{"compound": "Ag₃Cu", "space_group": "P6̄m2", "method": "r2SCAN+D4", "volume [Å³ per atom]": 15.7}
{"compound": "Rb4Li4SeSTe2", "space_group": "I4mm", "method": "LDA", "volume [Å³ per atom]": 26.6}
{"compound": "Sc5Sb4Se", "space_group": "I4/m", "method": "r2SCAN", "volume [Å³ per atom]": 24.5}
{"compound": "Tl₂VCl₃F₃", "space_group": "Fmm2", "method": "r2SCAN", "volume [Å³ per atom]": 22.8}
{"compound": "UMoB₄", "space_group": "Cmmm", "method": "r2SCAN", "remark": "doubtful", "volume [Å³ per atom]": 10.6}
{"compound": "Na₂Li₃SbO₅", "space_group": "Cm", "method": "HSE06", "volume [Å³ per atom]": 11.2}
{"compound": "Fe₃PdNi₆", "space_group": "P2₁/m", "method": "PBEsol", "volume [Å³ per atom]": 11.1}
{"compound": "Cu₄In₃Bi", "space_group": "Pmm2", "method": "MACE-MPA-0 (machine-learned potential)", "volume [Å³ per atom]": 19.9}